{"formula": "β-Si3N4", "case": "C_Si-H_i, μ_tot(q = -2) = 1 μB, μ_tot(q = -3) = 0 μB, q = -3 in a metastable atomic configuration", "xc": "HISS", "remark": "it has rearranged away from the named sites; one charge is never the lowest (negative U); such values missed their lab check", "lattice relaxation energy in charge state -2, starting from the relaxed structure of charge state -3 [eV]": 2.06, "Huang–Rhys factor S for relaxation in charge state -2 from the geometry of charge state -3": 37, "ħΩ (charge -2, -2/-3 configuration coordinate) [meV]": 53, "lattice relaxation energy in charge state -3, starting from the relaxed structure of charge state -2 [eV]": 1.99, "Huang–Rhys factor S for relaxation in charge state -3 from the geometry of charge state -2": 24, "ħΩ (charge -3, -2/-3 configuration coordinate) [meV]": 79}
{"formula": "O(2×1)/Mo(110) with threefold-hollow adsorption at θ_O = 0.5", "case": "Si atom (in SiH2; bonded to 2 H, and to 2 O of the surface) of reacted SiH2I2 (split into SiH2 (on O) and 2 × I (on Mo)), θ = 0.89 nm⁻²", "xc": "RPBE ΔSCF on r2SCAN+rVV10 geometries", "remark": "not checked against measurements; other products may be lower", "EB(Si 2p3/2) + Φ(adsorbate-free surface) − EB(Si 2p3/2, Si bonded to 2 H and 2 I in SiH2I2 gas) [eV]": -1.15}
{"formula": "gas-phase reaction [GaMe2(OEt)]2 → 2 GaMe2(OEt)", "xc": "ωB97M-V//PBE0-D3(BJ)", "remark": "not checked against measurements", "dissociation enthalpy at 298 K [kJ/mol]": 191.6, "ΔG_rxn at 298 K and 1 bar [kJ/mol]": 127, "ΔG_rxn at 500 K and 1 bar [kJ/mol]": 84, "ΔG_rxn at 700 K and 1 bar [kJ/mol]": 42}
{"formula": "gaseous IrOBr2", "case": "name: dibromooxoiridium", "xc": "binary-encounter-Bethe (BEB) theory on Hartree-Fock orbitals with an ωB97M-V threshold", "remark": "not checked against measurements; its ionization threshold is unsure; Hartree-Fock's electronic state may differ from DFT's", "maximum total electron ionization cross section σ_max [Å²]": 12.9, "incident electron energy at maximum ionization cross section [eV]": 74}
{"formula": "zinc indium gallium oxide (ZnInGaO4)", "sg": "R3m", "case": "Nb_Zn defect, ordered cell, defect charge +3, defect density 1e20 cm⁻³, scattering by free carriers not included", "xc": "PBEsol (partly with r2SCAN force constants) + T-matrix and Boltzmann transport", "remark": "the same calculation in r2SCAN missed its lab check on dopants that give free carriers; the defect's scattering is probably a little low; the real, disordered material conducts heat much less well", "lattice thermal conductivity perpendicular to the c axis at 300 K [W/m-K]": 18.7, "phonon thermal conductivity parallel to the c-axis at T = 300 K [W/m-K]": 13.8}
{"formula": "the reaction CH3NH2* → CH3* + NH2* on Si-terminated TiSi(210) (axes b < c < a)", "xc": "harmonic transition-state theory on RPBE//rev-vdW-DF2", "log10 of the rate constant of the forward reaction in s⁻¹ at 200 °C": -11.3, "log10 of the rate constant of the forward reaction in s⁻¹ at 300 °C": -7.1, "log10 of the rate constant of the forward reaction in s⁻¹ at 400 °C": -4.2, "lg(k_rev/s⁻¹) at 300 °C, site-normalised, unit coverages": -4.5, "log10 of the reaction probability per incident gas molecule at 300 °C": -17.4}
{"formula": "a-TiO2 slab with 4.1 surface OH per nm²", "case": "reaction MoCl5 → MoCl4* + Cl* at a full inhibitor layer of trimethoxy(propyl)silane (bound by Si(nPr)(OMe)3 + H* → SiC5H13O2* + CH4O; 2.0 per nm²), in-plane cell area 1.46 nm²", "xc": "optB88-vdW//r2SCAN+rVV10", "remark": "not checked against measurements; one patch of a glass that a learned potential made", "ΔE, separated reactants → adsorbed products [eV]": -1.54}
{"formula": "substitutional Ta at a site 3.0 Å below the Ru(10-10) surface", "xc": "RPBE on rescaled rev-vdW-DF2 geometries", "remark": "the same calculation in rev-vdW-DF2 missed its lab check on pure metals", "substitution energy E_sub (Ta on the Ru site, elemental solid reference states) [eV]": -0.97, "segregation energy relative to the equivalent site 4.6 Å below the surface (negative if this site is favored) [eV]": -0.22}
{"formula": "molybdenum silicide (MoSi2)", "sg": "I4/mmm", "case": "free-standing 0.91 nm thick (110) film, conduction along [1-1-1] at 300 K, 4 atomic planes thick", "xc": "PBEsol on rescaled r2SCAN geometries", "remark": "not checked against measurements", "G_ball/W (ΔEF = -0.2 eV) [G₀/nm]": 6.76, "G_ball/W (ΔEF = -0.1 eV) [G₀/nm]": 5.88, "G_ball/W (ΔEF = +0.1 eV) [G₀/nm]": 4.65, "G_ball/W (ΔEF = +0.2 eV) [G₀/nm]": 5.26}
{"formula": "non-crystalline HfO2 layer over a non-crystalline Al2O3 underlayer", "case": "Hf atom (bonded to 7 O at 1.97 to 2.50 Å; 3.4 Å from the defect's centre; 1.0 Å into the amorphous HfO2 from the interface) at interstitial H (charge +1; 1.9 Å into the amorphous Al2O3 from the interface) in a stack", "xc": "HSE06 ΔSCF", "remark": "atoms' shifts narrowly missed their lab check; one small model of the interface; the frozen core made Hf's shifts 21% too large in test molecules", "Hf 4f core-level shift (CLS) referenced to the same atom in the defect-free cell [eV]": 0.20}
{"formula": "gaseous CrOCl4", "case": "name: tetrachlorooxochromium", "xc": "PBE0-D3(BJ)//ωB97X-D3(BJ)", "remark": "not checked against measurements; the double hybrid and the other functionals disagree", "vertical ionization energy [eV]": 10.61, "first adiabatic ionization energy (cation relaxes to a rearranged structure) [eV]": 9.52}
{"formula": "gas-phase dissociation SiF3(SMe) → SiF2(SMe) + F", "xc": "B2GP-PLYP-D3(BJ)//ωB97X-D3(BJ)", "remark": "not checked against measurements", "bond dissociation energy at 0 K [eV]": 6.79}
{"formula": "Si", "sg": "Fd-3m", "case": "As on Si's site at the Lomer edge dislocation, Burgers vector 1/2⟨110⟩, line along ⟨110⟩, glide plane (001), core structure: 5/7 ring, one defect per 15.4 Å of line", "xc": "HSE06 on r2SCAN geometries", "remark": "not checked against measurements; the crystal between the cell's cores is strongly sheared", "stable q (core site, EF − EV = Eg/2) [e]": 1, "equilibrium charge state q in the bulk for EF = E_VBM + Eg/2 [e]": 1}
{"formula": "gaseous SF4Cl⁻", "case": "singlet, anion of: chlorotetrafluorosulfur", "xc": "ωB97X-D3(BJ)", "energy of zero-point vibrations [eV]": 0.321, "lowest harmonic vibrational frequency [1/cm]": 134, "highest harmonic frequency [1/cm]": 833}
{"formula": "gas-phase ion-pair formation e⁻ + Al(OEt) → Al⁺ + OEt⁻ + e⁻", "xc": "CCSD(T)//ωB97X-D3(BJ)", "remark": "not checked against measurements", "thermodynamic threshold energy at 0 K [eV]": 9.38}
{"formula": "zinc-blende InP", "case": "O_i defect, neutral, defect concentration 1 × 10²⁰ cm⁻³", "xc": "PBEsol (partly with r2SCAN force constants) + T-matrix and Boltzmann transport", "remark": "the same calculation in r2SCAN missed its lab check; rough, as an atom is too loosely held to be harmonic", "lattice contribution to the thermal conductivity at 200 K [W/m-K]": 27.8, "lattice contribution to the thermal conductivity at 400 K [W/m-K]": 16.0, "lattice contribution to the thermal conductivity at 600 K [W/m-K]": 11.0}
{"formula": "V at the Cu/β-Si3N4 coincidence phase boundary, (111) plane of Cu against (0001) plane of β-Si3N4", "case": "Γ = 1/0.50 atoms/nm², 9:1 interface supercell, twisted by 0°, Si3N4 lattice strained -0.3% and -0.3%", "xc": "RPBE", "remark": "the same calculation in r2SCAN missed its lab check; an idealized interface, with no sites tried inside the Si3N4; the fracture surfaces are metastable; the conductor would break within itself first; includes a transfer of charge that parted faces wouldn't have", "Δ(2γ_int) per solute atom in the Rice-Wang model, solute on the Si3N4 fracture surface (negative = embrittling) [eV]": -0.71}
{"formula": "rutile polymorph of TiO2", "case": "(101) epilayer on RuO2 with no strain relaxation, P21/c structure, axes of the rutile prototype", "xc": "r2SCAN+rVV10", "remark": "this method missed its lab check; r2SCAN+rVV10 missed a lab check of how strain shifts anatase's soft mode; undoped rutile TiO2 comes out much too soft", "wavenumber of the soft transverse optical phonon polarised along a [1/cm]": 115, "frequency of the b-polarised soft phonon [1/cm]": 147, "soft TO mode frequency for E ∥ c [1/cm]": 115, "soft-mode fraction of the ionic dielectric constant along a": 0.76, "fraction of the b-axis ionic permittivity due to the soft mode": 0.94, "fraction of the c-axis ionic permittivity due to the soft mode": 0.42}
{"formula": "ordinary near-interface As–As bond in Al2O3/In0.5Ga0.5As(001) (As-terminated substrate)", "case": "1.2 Å into the In0.5Ga0.5As from interface 2, the lower As-terminated (001) face of In0.5Ga0.5As against Al2O3, at a site bonded to 1 Al + 1 As + 1 Ga + 1 In", "xc": "r2SCAN", "remark": "one site in one model; shallow levels aren't counted; a lower state of another sort isn't counted", "equilibrium defect charge state across the full band gap of In0.5Ga0.5As [e]": 0.00}
{"formula": "anatase TiO2 with 2 In for Ti and 2 interstitial H in 8 formula units", "case": "lowest arrangement found, stress-free, space group P1, the ideal anatase cell's axes a ≤ b", "xc": "PBEsol on r2SCAN+rVV10 geometries", "remark": "this method missed its lab check", "optical dielectric constant along the a axis": 5.64, "ε∞ along b": 5.91, "ε∞ (E ∥ c)": 5.29}
{"formula": "α-quartz SiO2", "case": "C_Si-Zr_Si, charge 0, C1 symmetry, local vibrational mode: the 5th highest of 5, mostly of atoms other than the defect's C, in a phonon gap", "xc": "r2SCAN", "remark": "the structure may be metastable in r2SCAN; may lie within the host's longitudinal optical band", "fractional contribution to the kinetic energy of the mode from one oxygen atom located 1.36 Å from the defect carbon": 0.03}
{"formula": "intermediate in the aqueous oxidation of the In-As bond of In(OH)2(H2O)-AsH2 (a cluster model of InAs) by Cl2", "case": "3 further explicit waters, etchant at 1 mol/L, multistep oxidation; at this point: with the bond whole and a new group other than water on the metal after the oxidant has split", "xc": "ωB97M-V/SMD//B3LYP-D4", "bond order (Wiberg) of the In–As linkage to the departing fragment": 0.27, "IAO charge on the central In atom [e]": 1.40, "q_IAO(leaving As) [e]": 0.52, "Wiberg index of the In–Cl bond just formed": 0.73}
{"formula": "CH3N(CH)CH3* → CH3N(C)CH3* + H* on Al/Co-terminated CoAl(110)", "xc": "harmonic transition-state theory on rev-vdW-DF2", "remark": "this method missed its lab check on barriers; the saddle is mainly another motion than the bond's breaking", "log10 of the rate constant of the forward reaction in s⁻¹ at 200 °C": 11.6, "log10 of the rate constant of the forward reaction in s⁻¹ at 300 °C": 11.9, "log10 of the rate constant of the forward reaction in s⁻¹ at 400 °C": 12.1, "lg(k_rev/s⁻¹) at 300 °C, site-normalised, unit coverages": -0.7}
{"formula": "gaseous Si(O)HBr⁺", "case": "doublet, cation of: bromohydridooxosilicon", "xc": "ωB97X-D3(BJ)", "remark": "the ion is at best metastable", "net Hirshfeld spin population at the H site": 0.02, "net Hirshfeld spin population at the Br site": 0.04}